Compound & Space group & Functional & Remark & Energy of mixing from Mg2LaZn2 and Mg2LaHg2 in the I4/mmm structure [meV/atom] \\
\hline
Hg3La2Mg4Zn & Amm2 & PET-OMat-S (machine-learned potential) & doubtful: the cell and its end members may not have kept one structure & 2.313 \\